Computed values

A neutral O interstitial in La2RhNi3Si4 (space group P-4m2) (30-atom cell) was studied in DFT-PBEsol, where its near-Fermi-level density of states (DOS, window half-width ≈ 0.4 eV) equals 0.530 states/eV per atom.
A (100)-oriented surface of Cu2Zn3 (space group Fdd2, no. 43) (t_film = 4.3 Å) was studied in HSEsol (remark: doubtful), where its near-Fermi-level density of states (DOS, window half-width ≈ 0.2 eV) equals 0.254 states/eV per atom.
Within DFT-r2SCAN, AlAu3Pd4 (space group I4/mmm, no. 139) is found to have an average volume per atom of 16 Å³/atom.
Within DFT-HSE06, Al2AsGa2Sb3 (space group Pm, no. 6) is found to have a theoretical largest spacing between adjacent energy levels near the Fermi level of 1.070 eV and a theoretical E_gap (HOMO-LUMO) of 1.070 eV.
A neutral Ga-on-Si antisite (4-fold site) in Ba2GaAl4Si3 (space group P-4m2) (40-atom cell, from the pure elements) was studied in r2SCAN+SOC (remark: doubtful: it includes the strain energy of another functional's geometry), where its formation energy E_f equals -0.5 eV.
Within SevenNet-l3i5 (machine-learned potential), LaCeCoNiN (space group Imma) is found to have an average volume per atom of 18 Å³/atom.
Within DFT-PBEsol, Cd substituting for Co in Co (space group Fm-3m) (1 in 27) is found to have a substitution energy of 1.3 eV.
Cd substituting for V in C15 TaV2 (space group Fd-3m) (1 in 16) was studied in DFT-HSE06, where its near-Fermi-level density of states (DOS, window half-width ≈ 0.4 eV) equals 0.533 states/eV per atom.
Cs2PtHgBr6 (space group I4/mmm) was studied in DFT-PBEsol (remark: doubtful), where its average ε_∞ equals 9.004 and its orientationally averaged refractive index in the long-wavelength limit equals 3.001.
A (001)-oriented surface of BIr (space group Pnma, no. 62) (t_film = 8.1 Å) was studied in DFT-PBEsol, where its average nearest-neighbor distance ⟨d_NN⟩ equals 2.085 Å, its film thickness t from the outermost nuclear positions equals 5.977 Å and its shortest interatomic distance equals 2.080 Å.
Au2In2SnSb (space group P-4m2) was studied in DFT-r2SCAN, where its lattice constant a equals 4.729 Å and its c lattice constant equals 6.669 Å.
Within r2SCAN+D3(BJ)-ATM, an antimony dopant on a sulfur site (site 1 of 3) in AgCu2PS4 (space group Pmn2_1, no. 31) (on 1 of 16 sublattice sites) is found to have a total spin moment per cell of 1 Bohr magnetons and a highest spin moment of any atom of 0.175 Bohr magnetons.
Pb substituting for Al in PdAl2 (space group Fm-3m) (1 in 32) was studied in rev-vdW-DF2 (remark: doubtful: it includes the strain energy of another functional's geometry), where its substitution energy equals 1.5 eV.
Within HISS, TaSn2PtSe8 (space group Pm) is found to have a near-Fermi-level density of states (DOS, window half-width ≈ 0.4 eV) of 0.161 states/eV per atom.
Within DFT-r2SCAN, a tantalum dopant on a titanium site in BRh6Ti2 (space group Fm-3m, no. 225) (on 1 of 8 sublattice sites) is found to have a near-Fermi-level density of states (DOS, window half-width ≈ 0.4 eV) of 0.517 states/eV per atom.
Within PBEsol+D3(BJ), a (010)-oriented surface of Cd4MgSe2Te3 (space group Cm, no. 8) (t_film = 4.5 Å) is found to have an ionization energy of 5.6 eV.
MoNiCu2 (space group P4mm) was studied in DFT-PBEsol, where its θ_D from elastic constants equals 435.7 K.
Within DFT-PBEsol, a (110)-oriented surface of Bi3CuO6 (space group P2/m, no. 10) (t_film = 12.6 Å) is found to have an electron affinity χ of 4.9 eV.
A slab cut parallel to the (010) plane of FeLiO6Pb2 (approximately 8 Å thick, indexed in the ordered unit cell, with Sn on the outermost Pb sites) was studied in DFT-r2SCAN, where its E_vac − E_F equals 5.1 eV.
Within DFT-r2SCAN, an indium dopant on an aluminum site in rhombohedral perovskite AlLaO3 (on 1 of 8 sublattice sites) (remark: doubtful) is found to have a substitution energy of 5.2 eV.
A gallium dopant on a zinc site in As2Mg2Zn (space group P3m1, no. 156) (on 1 of 6 sublattice sites) was studied in DFT-PBEsol, where its theoretical E_gap (HOMO-LUMO) equals 0.000 eV and its theoretical largest spacing between adjacent energy levels near the Fermi level equals 0.210 eV.
Within DFT-r2SCAN, a selenium dopant on a nitrogen site (site 2 of 2) in N3ScY2 (space group Immm, no. 71) (doped with 3.7% selenium) is found to have a theoretical largest spacing between adjacent energy levels near the Fermi level of 0.541 eV and a theoretical E_gap (HOMO-LUMO) of 0.000 eV.
Within TASK, the (100) surface of Sr2CdSb2 (space group Cmc21) (9.5 Å film) is found to have an ionization energy of 3.7 eV.
Within r2SCAN+rVV10, a scandium dopant on a hafnium site in HfO4Zr (space group I4_1md, no. 109) (on 1 of 4 sublattice sites) is found to have a total spin moment per cell of 1 Bohr magnetons.